Simulation summary

Formula; Symmetry; Case; Method; Remark; Principal ¹H hyperfine value (smallest in size) [MHz]; Principal ¹H hyperfine value (middle in size) [MHz]; Principal ¹H hyperfine value (largest in size) [MHz]
wurtzite GaN; P63mc; Li on Ga's site next to interstitial H, charge 0, spin 1/2, about Cs symmetry, nucleus: H with 1 N at 1.01 Å and 1 Li at 1.90 Å, part of the defect, 2.82 Å from the atom with the most spin; DFT-HSE06; -; -2.22; -3.40; 7.03
monoclinic hafnium oxide; -; In_Hf–H_i center, charge +1, spin 1/2, about C1 symmetry, nucleus: H with 1 O at 0.97 Å and 1 Hf at 2.40 Å, part of the defect, 2.88 Å from the atom with the most spin; DFT-HSE06; -; -1.93; -3.42; 4.08
α-quartz GeO2; P3121; Hf on Ge's site next to interstitial H, charge 0, spin 1/2, about C1 symmetry, nucleus: H with 1 O at 0.98 Å, part of the defect, 2.73 Å from the atom with the most spin; DFT-HSE06; this charge is never the stable one; 3.40; 13.4; 33.2
m-zirconia; -; Sc_Zr–H_i center, charge -1, spin 1/2, about C1 symmetry, nucleus: H with 1 O at 0.98 Å and 1 Sc at 2.27 Å, part of the defect, 2.6 Å from the atom with the most spin; DFT-HSE06; this charge is never the stable one; -0.55; 3.03; -9.42
anatase TiO2; I41/amd; Al on Ti's site next to interstitial H, charge +1, spin 1/2, about Cs symmetry, nucleus: H with 1 O at 0.98 Å, part of the defect, 3.83 Å from the atom with the most spin; DFT-HSE06; a lower, rearranged state exists; -1.41; -1.82; 2.00